Calculated properties

Formula  Space group  System  Theory  Surface energy [J m-2]
monoclinic BiLuO₄(1 0 0)  P2₁/c  7.6 Å film  PBEsol  1.1